Computed values

Task: estimate the dielectric-dependent r2SCAN hybrid on r2SCAN geometries result for interstitial Cu at the perfect 60° dislocation in Si [Fd-3m] (Burgers vector 1/2⟨110⟩, line along ⟨110⟩, glide plane (111), core structure: glide set, with a 5/7 ring and its core atoms paired along the line, one defect per 15.4 Å of line) (remark: the same calculation in r2SCAN missed its lab check).
Answer: dislocation binding energy of the defect with charge +1, positive if attractive 0.47 eV

Task: estimate the dielectric-dependent r2SCAN hybrid on r2SCAN geometries result for substitutional B on the C site at the C-core 90° Shockley partial in the basal plane of SiC [P63mc, no. 186] (4H polytype, Burgers vector 1/3⟨1-100⟩, line along ⟨11-20⟩, glide plane (0001), core structure: glide set, with the double-period reconstruction, one defect per 12.3 Å of line) (remark: the same calculation in r2SCAN missed its lab check in Si).
Answer: dislocation binding energy of the defect with charge -1, positive if attractive 1.31 eV

Task: estimate the HSE06 on r2SCAN geometries result for C on Ga's site at the As core of the 30° Shockley partial in GaAs [F-43m] (Burgers vector 1/6⟨112⟩, line along ⟨110⟩, glide plane (111), core structure: glide set, with its core atoms paired along the line, one defect per 16.0 Å of line) (remark: the same calculation in r2SCAN missed its lab check in Si).
Answer: segregation energy from the bulk (charge state +1) to the dislocation core (charge state 0), Fermi level at mid-gap, sign chosen so that positive means attraction 0.44 eV, dislocation binding energy of the defect with charge +1, positive if attractive 0.40 eV, dislocation binding energy of the defect with charge 0, positive if attractive 0.96 eV and dislocation binding energy of the defect with charge -1, positive if attractive 1.43 eV

Q: What does PBEsol give for Ti on Mo's site at the 1/2⟨111⟩ screw dislocation in Mo [Im-3m] (Burgers vector 1/2⟨111⟩, line along ⟨111⟩, one defect per 8.1 Å of line) (remark: the same calculation in r2SCAN missed its lab check in other metals; only the best place tried, as it's hardly bound or is repelled)?
A: The defect–dislocation binding energy, positive for attraction is 0.01 eV.